First-principles data

* clean p(2×2)-reconstructed Si0.5Ge0.5(100) surface with asymmetric dimers, surface Ge atom (bonded to 3 Si, and to Al of the adsorbate; 0.4 Å below the adsorbate-free surface's top heavy atom) beside intact adsorbed AlCl3, 0.82 nm⁻² coverage: r²SCAN on r²SCAN+rVV10 geometries (remark: one random arrangement of the alloy) Bader charge of Ge (ground state) -0.66 e, Bader charge of Ge (with the core hole, counting its charge) -1.16 e
* clean (100)-oriented MgO surface, surface Mg atom (bonded to 5 O, and to F of the adsorbate; level with the adsorbate-free surface's top heavy atom; one of 2 alike) beside intact adsorbed BF3, 0.71 nm⁻² coverage: r²SCAN on r²SCAN+rVV10 geometries Bader charge of Mg (ground state) 1.68 e, Bader charge of Mg (with the core hole, counting its charge) 2.30 e
* zinc-blende InP (F-43m), C on P's site next to P on In's site, charge +1, C3v symmetry, local vibrational mode: the 4th highest of 8 found about its light atoms, mostly of atoms other than the defect's P and C, in a phonon gap: r2SCAN (remark: its lab check passed, but had no case like this; further local modes may be missing) harmonic wavenumber 284 cm-1
* structurally distorted (100)-oriented cubic TaN with a bare surface, C atom (bonded to H, O and 2 C; one of 4 alike) of intact adsorbed Ti(OiPr)4, 0.65 nm⁻² coverage: r²SCAN on r²SCAN+rVV10 geometries (remark: the thin slab distorts; the surface is metastable, as it has a lower form) Bader charge of C (ground state) 0.59 e, range of the initial-state C 1s shifts over the like atoms (highest less lowest) 0.10 eV
* amorphous ternary oxide containing indium and gallium in a mole ratio of 1 to 5, O atom (bonded to 2 In and 1 Ga; 3.31 Å from the defect) at an O vacancy holding two H (charge +2; as one H on metal and a hydroxyl; the missing O was bonded to 3 Ga; nearest metals Ga at 1.9 Å, Ga at 2.2 Å, Ga at 2.3 Å, In at 3.5 Å and Ga at 3.7 Å): HSE06 on r²SCAN geometries (remark: such values missed their lab check; a learned potential made the glass) quadrupole coupling C_Q of ¹⁷O 4.65 MHz
* the reaction CO2* → CO* + O* on Si-terminated Mo3Si(110) precovered with 3.0 CO per nm², 1.35 nm² cell: rev-vdW-DF2 C-O distance in the transition state (breaking bond) 1.58 Å, magnitude of the transition state's imaginary frequency (rigid slab) 178 cm-1, net Bader charge on the adsorbate in the transition state -1.29 e, zero-point correction to the forward barrier -0.05 eV
* Si40C44H60 model of a-SiC:H at 42 at% H, reaction Si-C + HBr → Si-Br + H-C of one molecule with one Si-C bond, one representative site: d(Si–C) = 1.92 Å, attacked Si neighbors 4 C, leaving C neighbors 2 H + 2 Si, ∠Si–C–X = 103°, 109°, 120° from this bond: PBE0-D3(BJ) on r²SCAN+rVV10 geometries (remark: the same calculation in r2SCAN+rVV10 missed its lab check on reaction energies; the glass is a bond-switching model) reaction energy (from the free gas and the empty glass, negative if favourable) 1.88 eV
* amorphous ternary oxide containing indium and zinc in a mole ratio of 2 to 1, O atom (bonded to 2 In and 2 Zn; to 3 In and 1 Zn without the defect; 1.80 Å from the defect) at an O vacancy (charge 0; the missing O was bonded to 1 In and 3 Zn; nearest metals Zn at 1.9 Å, In at 2.2 Å, Zn at 2.3 Å, Zn at 2.3 Å and In at 3.3 Å): LAK on r²SCAN geometries (remark: such values missed their lab check; a learned potential made the glass; includes a lasting rearrangement of the glass) quadrupole coupling C_Q of ¹⁷O -1.73 MHz
* aluminium arsenide, copper at the aluminum position, minimum-energy configuration at every charge state: DD-r²SCAN (remark: the spin is unsure; not checked against measurements) lowest principal value of the elastic dipole (positive if it expands the crystal) (charge 0) -4.2 eV, middle principal value of the elastic dipole (positive if it expands the crystal) (charge 0) -3.4 eV, highest principal value of the elastic dipole (positive if it expands the crystal) (charge 0) 2.4 eV
* a-InGaZnO (In:Ga:Zn = 3:2:1), In atom (bonded to 5 O; 2.55 Å from the defect) at an O vacancy (charge +2; the missing O was bonded to 2 In, 1 Ga and 1 Zn; nearest metals In at 2.4 Å, In at 2.5 Å, Ga at 2.6 Å, Zn at 2.9 Å and Zn at 3.0 Å): LAK on r²SCAN geometries (remark: such values missed their lab check, which had only other elements; a learned potential made the glass) quadrupole coupling C_Q of ¹¹⁵In -272 MHz
* 4H-carborundum, pair made of titanium at the silicon position and chlorine at the carbon position, 4H polytype, charge +1, spin 1, on the quasi-cubic site of C and the quasi-cubic site of Si, about Cs symmetry, nucleus: Cl with 3 Si at 2.24 to 2.57 Å and 1 Ti at 2.41 Å, part of the defect, 2.41 Å from the atom with the most spin: r²SCAN on HSE06 geometries (remark: the ground state is unsure) quadrupole coupling eQVzz/h of ³⁵Cl 15.2 MHz, net spin on the atom (in its Voronoi cell) 0.056 electrons
* Ge(100)-(2×1) surface made up of H–Ge–Ge–OH dimers with all OH groups on one side of the row, band of the Ge-O stretch of OH bonded to Ge (3 modes per cell) at the reacting site before the step O-H* + MoO2Cl2 → O-MoO2Cl* + HCl, supercell cross-section 1.3 nm²: rev-vdW-DF2 (remark: not checked against measurements) infrared intensity (per cell, field normal to the surface) 68 km/mol